First-principles data

When CuI (10-10) (P6_3mc) covered by BaZrO3 (100) (Pm-3m) is calculated with r2SCAN+rVV10 with HSE06 band edges, the ΔE_v (BaZrO3 relative to CuI) is -1.86 eV and the ΔE_c (BaZrO3 relative to CuI) is 0.224 eV.

We ran r2SCAN+rVV10 on a BeS (110) (F-43m)/KBr (110) (Fm-3m) stack, coincidence cell 3 and found that its interface separation energy is 0.504 J/m², its smallest cross-interface atomic separation is 2.31 angstrom and its dipole-induced potential shift at the interface is 1.73 eV.

When Ca2Nb2O7 (110) (Fd-3m) covered by Ca2Ta2O7 (110) (Fd-3m) is calculated with r2SCAN+rVV10 with HSE06 band edges, the ΔE_v (Ca2Ta2O7 relative to Ca2Nb2O7) is -0.0396 eV and the ΔE_c (Ca2Ta2O7 relative to Ca2Nb2O7) is 0.745 eV.

When an Al (111) (Fm-3m) contact to BiNbO4 (010) (Pnna) is calculated with r2SCAN+rVV10 with HSE06 band edges (remark: this method failed a lab check: a barrier's change between two metals on one substrate), the n-SBH is 1.47 eV and the p-SBH is 2.67 eV.

We ran r2SCAN+rVV10 on Cr (110) deposited on SrHfO3 (001) and found that its interface spacing is 1.40 angstrom.

We ran r2SCAN+rVV10 on a Zr (10-10) (P6_3/mmc)/BaHBr (001) (P4/nmm) stack (remark: this method failed a lab check: work of separation) and found that its interface separation energy is 0.740 J/m².

We ran r2SCAN+rVV10 with HSE06 band edges on CsICl2 (01-12) (R-3m) covered by LaAlO3 (0001) (R-3c) and found that its ΔE_v (LaAlO3 relative to CsICl2) is -0.289 eV and its ΔE_c (LaAlO3 relative to CsICl2) is 1.75 eV.

We ran r2SCAN with HSE06 band edges on PdSi on Cd2SeTe(001) (remark: this method failed a lab check: a barrier's change between two contacts on one III–V crystal; this method failed a lab check: a barrier's change between two nitrides or other such compounds on Si or Ge) and found that its n-SBH is 0.0460 eV and its p-SBH is 1.05 eV.

When LaScO3 (100) (Pnma) covered by Mg2GeO4 (110) (Fd-3m), coincidence cell 2 is calculated with r2SCAN+rVV10 with HSE06 band edges, the ΔE_v (Mg2GeO4 relative to LaScO3) is -0.441 eV and the ΔE_c (Mg2GeO4 relative to LaScO3) is -1.03 eV.

We ran r2SCAN+rVV10 on a ZrTe3 (001) (P2_1/m)/MgAl2O4 (110) (Fd-3m) stack and found that its smallest cross-interface atomic separation is 2.92 angstrom and its dipole-induced potential shift at the interface is -0.620 eV.

When the (001) face of tetragonal TlLaF4 (P4/mmm) is calculated with r²SCAN (remark: may be polar), the surface energy is 1.04 J/m².

We ran r2SCAN+rVV10 on a Pd2B (101) (Pnnm)/InGaN2 (010) (Pmc2_1) [wurtzite (10-10)] stack and found that its smallest cross-interface atomic separation is 1.39 angstrom and its dipole-induced potential shift at the interface is 0.673 eV.

When Ti5Si3 on top of CdS (000-1) is calculated with r2SCAN with HSE06 band edges (remark: this method failed a lab check: a barrier's change between two contacts on one III–V crystal; this method failed a lab check: a barrier's change between two nitrides or other such compounds on Si or Ge), the n-SBH is 0.436 eV and the p-SBH is 1.73 eV.

When a CdSe (11-20) (P6_3mc)/Bi4O7 (010) (P-1) stack is calculated with r2SCAN+rVV10, the interface separation energy is 0.727 J/m², the smallest cross-interface atomic separation is 2.24 angstrom and the dipole-induced potential shift at the interface is 2.43 eV.

We ran HSE06+SOC on the interface of InAs with AlAs1−xSbx (x = 0.75), (001) orientation, at the in-plane lattice constant of AlAs0.25Sb0.75 and found that its ΔE_c (AlAs0.25Sb0.75 relative to InAs) is 1.23 eV, its ΔE_v (InAs relative to AlAs0.25Sb0.75) is -0.0981 eV, its calculated E_g(InAs) is 0.307 eV and its calculated E_g(AlAs0.25Sb0.75) is 1.44 eV.

We ran r2SCAN+rVV10 on a ZrS2 (0001) (P-3m1)/C (111) (Fd-3m) stack and found that its smallest cross-interface atomic separation is 1.78 angstrom.

We ran r2SCAN+rVV10 with HSE06 band edges on a TaO2 (110) (P4_2/mnm) contact to CaSO4 (010) (Cmcm) (remark: this method failed a lab check: a barrier's change between two metals on one substrate) and found that its n-SBH is 3.19 eV and its p-SBH is 5.03 eV.

When Fm-3m Ag(111) on P2/c YTaO4(010) is calculated with r2SCAN+rVV10 (remark: this method failed a lab check: work of separation), the interface separation energy is 0.536 J/m².

We ran r2SCAN+rVV10 on a Ti3B4 (001) (Immm)/YF3 (010) (Pnma) stack and found that its smallest cross-interface atomic separation is 2.08 angstrom and its dipole-induced potential shift at the interface is 1.11 eV.

We ran r2SCAN+rVV10 with HSE06 band edges on P21/c Ag2SiS3(001) on P213 RuSi(100) and found that its ΔE_v (Ag2SiS3 relative to RuSi) is -0.916 eV and its ΔE_c (Ag2SiS3 relative to RuSi) is 0.895 eV.

We ran r2SCAN+rVV10 with HSE06 band edges on a CoSi2 (111) (Fm-3m) contact to LuNbO4 (110) (C2/c), coincidence cell 3 (remark: this method failed a lab check: a barrier's change between two metals on one substrate) and found that its n-SBH is 1.45 eV and its p-SBH is 3.76 eV.

When a vertical BN/ZrNI heterostructure of monolayers is calculated with r2SCAN+rVV10 with HSE06 band edges (remark: this method failed a lab check: barrier for holes), the ΔE_v (ZrNI relative to BN) is 1.35 eV.

We ran r²SCAN on Hf2Si on top of Ge (001) and found that its energy per unit interface area is 0.824 J/m².

When Al3Sc (111) deposited on CaF2 (111) is calculated with r2SCAN+rVV10 with HSE06 band edges, the n-SBH is 2.82 eV.

We ran r2SCAN+rVV10 with HSE06 band edges on SrTe (100) (Fm-3m) covered by Ca3SnO (110) (Pm-3m), coincidence cell 2 and found that its ΔE_v (Ca3SnO relative to SrTe) is 2.50 eV and its ΔE_c (Ca3SnO relative to SrTe) is 0.538 eV.

When a Zr (10-10) (P6_3/mmc)/TaAs2 (20-1) (C2/m) stack is calculated with r2SCAN+rVV10, the interface separation energy is 3.68 J/m², the smallest cross-interface atomic separation is 2.57 angstrom and the work function difference (Zr minus TaAs2) is -1.34 eV.

When Hf(0001) on HfO2(100) (polar orthorhombic hafnia structure) is calculated with r2SCAN+rVV10, the interface spacing is 1.41 angstrom.

We ran r2SCAN+rVV10 on a Pd (111) (Fm-3m)/TeO2 (101) (P4_12_12) stack and found that its smallest cross-interface atomic separation is 2.16 angstrom and its dipole-induced potential shift at the interface is 0.457 eV.

We ran r2SCAN+rVV10 with HSE06 band edges on HfSe3 on SiH and found that its ΔE_c (HfSe3 relative to SiH) is -2.01 eV.

When MgO (100) (Fm-3m) covered by Li2CeP2 (0001) (P-3m1) is calculated with r2SCAN+rVV10 with HSE06 band edges, the ΔE_v (Li2CeP2 relative to MgO) is 2.54 eV and the ΔE_c (Li2CeP2 relative to MgO) is -2.71 eV.

We ran r2SCAN+rVV10 with HSE06 band edges on F-43m GaAs(100) on Pm-3m KTaO3(100), fit 2 and found that its ΔE_v (GaAs relative to KTaO3) is 3.67 eV and its ΔE_c (GaAs relative to KTaO3) is 1.55 eV.

We ran r2SCAN+rVV10 on a Zr3O (0001) (R-3c)/LiTl (111) (Pm-3m) stack and found that its interface separation energy is 2.31 J/m², its smallest cross-interface atomic separation is 2.94 angstrom and its work function difference (Zr3O minus LiTl) is 0.547 eV.